Simulation summary

According to r²SCAN, a Zn atom (bonded to 4 O; 2.61 Å from the defect) at interstitial H (charge +1; as a hydroxyl; nearest metals Zn at 2.4 Å, Zn at 2.6 Å, Zn at 2.6 Å, Zn at 2.6 Å and Zn at 2.7 Å) in amorphous ternary oxide containing gallium and zinc in a mole ratio of 1 to 5 (remark: such values missed their lab check; a learned potential made the glass) has a zinc-67 quadrupolar coupling C_Q of 20.8 MHz and a ηQ of 0.19.